{"formula": "rhombohedral Sc-Ir-Au compound Sc₄IrAu₂", "sg": "R-3m", "xc": "r²SCAN", "wavelength of the reflectance dip [nm]": 440, "R at the reflectance dip [%]": 33}
{"formula": "cubic Cr-Al compound CrAl₁₀", "sg": "Fd-3m", "xc": "r²SCAN", "Cr magnetic moment [μB]": 1.36}
{"formula": "hexagonal Cs₄KNaSb₂ (cesium potassium sodium antimonide)", "sg": "P-6m2", "xc": "r2SCAN+rVV10", "Sb 5p orbital occupancy per atom": 4.7, "VBM-referenced center of mass of the occupied Sb 5p partial DOS [eV]": -0.42}
{"formula": "NdCo2As2", "sg": "I4/mmm", "xc": "r²SCAN", "N(EF) [per eV per atom]": 0.38}